DFT results

When a single Mn atom adsorbed at the B step edge (triangular microfacet) of Au(111) is calculated with transition-state theory on PBEsol with r2SCAN+rVV10's prefactor (remark: the same calculation in r2SCAN+rVV10 missed its lab check on barriers; the adatom is metastable, as it's lower once it enters or rearranges the surface), the rate per path of descending the step by a hop (25 °C) is 370000 s⁻¹, the rate per path of descending the step by a hop (100 °C) is 8.7e+06 s⁻¹, the rate per path of descending the step by a hop (250 °C) is 3.2e+08 s⁻¹ and the rate per path of descending the step by a hop (400 °C) is 2.3e+09 s⁻¹.
When a lone Au adatom at a square-microfaceted A step on Ir(111) is calculated with transition-state theory on PBEsol with r2SCAN+rVV10's prefactor (remark: the same calculation in r2SCAN+rVV10 missed its lab check on barriers; only a scale, as the barrier is under 3 kT), the rate per path of descending the step by a hop (100 °C) is 5e+10 s⁻¹, the rate per path of descending the step by a hop (250 °C) is 1.2e+11 s⁻¹ and the rate per path of descending the step by a hop (400 °C) is 1.9e+11 s⁻¹.
When a single Pt adatom at a close-packed step of V(110) is calculated with transition-state theory on PBEsol (remark: the same calculation in r2SCAN+rVV10 missed its lab check on barriers), the rate per path of descending the step by a hop (25 °C) is 6.3e-11 s⁻¹, the rate per path of descending the step by a hop (100 °C) is 2e-06 s⁻¹, the rate per path of descending the step by a hop (250 °C) is 0.26 s⁻¹ and the rate per path of descending the step by a hop (400 °C) is 180 s⁻¹.
When a single Bi adatom at a close-packed step on vicinal W(110) is calculated with transition-state theory on RPBE with r2SCAN+rVV10's prefactor (remark: the same calculation in r2SCAN+rVV10 missed its lab check on barriers), the rate per path of descending the step by a hop (25 °C) is 24 s⁻¹, the rate per path of descending the step by a hop (100 °C) is 3400 s⁻¹, the rate per path of descending the step by a hop (250 °C) is 980000 s⁻¹ and the rate per path of descending the step by a hop (400 °C) is 2.2e+07 s⁻¹.
We ran transition-state theory on RPBE with PBEsol's prefactor on a single Nb atom adsorbed at the B step edge (triangular microfacet) of Ti(0001) (remark: the same calculation in r2SCAN+rVV10 missed its lab check on barriers; the adatom is metastable, as it's lower once it enters or rearranges the surface) and found that its rate per path of descending the step by a hop (25 °C) is 2.4e-12 s⁻¹, its rate per path of descending the step by a hop (100 °C) is 1.5e-07 s⁻¹, its rate per path of descending the step by a hop (250 °C) is 0.042 s⁻¹ and its rate per path of descending the step by a hop (400 °C) is 44 s⁻¹.
When a single Mg atom adsorbed at the B step edge (triangular microfacet) of Zn(0001) is calculated with transition-state theory on RPBE with r2SCAN+rVV10's prefactor (remark: the same calculation in r2SCAN+rVV10 missed its lab check on barriers; only a scale, as the barrier is under 3 kT), the rate per path of descending the step by a hop (25 °C) is 3.2e+11 s⁻¹, the rate per path of descending the step by a hop (100 °C) is 4.6e+11 s⁻¹, the rate per path of descending the step by a hop (250 °C) is 7.1e+11 s⁻¹ and the rate per path of descending the step by a hop (400 °C) is 9e+11 s⁻¹.
We ran transition-state theory on r2SCAN+rVV10 on a single Ni adatom at a close-packed step of Ag(100) (remark: this method missed its lab check on barriers; the adatom is metastable, as it's lower once it enters or rearranges the surface; functionals disagree on its spin) and found that its rate per path of descending the step by a hop (25 °C) is 0.0059 s⁻¹, its rate per path of descending the step by a hop (100 °C) is 5.7 s⁻¹, its rate per path of descending the step by a hop (250 °C) is 15000 s⁻¹ and its rate per path of descending the step by a hop (400 °C) is 1.1e+06 s⁻¹.
When a single Ru adatom at an A step (with a square microfacet), with Ni in every third site of its edge, of Ru(0001) is calculated with transition-state theory on RPBE with PBEsol's prefactor (remark: the same calculation in r2SCAN+rVV10 missed its lab check on barriers; functionals disagree on its spin; the added element's arrangement is assumed), the rate per path of descending the step by a hop (25 °C) is 0.018 s⁻¹, the rate per path of descending the step by a hop (100 °C) is 13 s⁻¹, the rate per path of descending the step by a hop (250 °C) is 23000 s⁻¹ and the rate per path of descending the step by a hop (400 °C) is 1.5e+06 s⁻¹.
We ran transition-state theory on r2SCAN+rVV10 with PBEsol's prefactor on a lone Pd adatom at a square-microfaceted A step on Pt(111) (remark: this method missed its lab check on barriers; the slab's magnetism may be an artefact) and found that its rate per path of descending the step by a hop (25 °C) is 1500 s⁻¹, its rate per path of descending the step by a hop (100 °C) is 100000 s⁻¹, its rate per path of descending the step by a hop (250 °C) is 1.3e+07 s⁻¹ and its rate per path of descending the step by a hop (400 °C) is 1.9e+08 s⁻¹.
We ran transition-state theory on PBEsol on a single Cu adatom at a close-packed step on vicinal Nb(110) (remark: the same calculation in r2SCAN+rVV10 missed its lab check on barriers) and found that its rate per path of descending the step by a hop (25 °C) is 26 s⁻¹, its rate per path of descending the step by a hop (100 °C) is 3800 s⁻¹, its rate per path of descending the step by a hop (250 °C) is 1.1e+06 s⁻¹ and its rate per path of descending the step by a hop (400 °C) is 2.7e+07 s⁻¹.
When a lone Zn adatom at a square-microfaceted A step on Cu(111) is calculated with transition-state theory on PBEsol with r2SCAN+rVV10's prefactor (remark: the same calculation in r2SCAN+rVV10 missed its lab check on barriers), the rate per path of descending the step by a hop (25 °C) is 2.6e+07 s⁻¹, the rate per path of descending the step by a hop (100 °C) is 2.6e+08 s⁻¹, the rate per path of descending the step by a hop (250 °C) is 3.5e+09 s⁻¹ and the rate per path of descending the step by a hop (400 °C) is 1.5e+10 s⁻¹.
When a single Ru atom adsorbed at the B step edge (triangular microfacet) of Pd(111) is calculated with transition-state theory on PBEsol (remark: the same calculation in r2SCAN+rVV10 missed its lab check on barriers; the adatom is metastable, as it's lower once it enters or rearranges the surface), the rate per path of descending the step by a hop (25 °C) is 1.3 s⁻¹, the rate per path of descending the step by a hop (100 °C) is 370 s⁻¹, the rate per path of descending the step by a hop (250 °C) is 240000 s⁻¹ and the rate per path of descending the step by a hop (400 °C) is 8.5e+06 s⁻¹.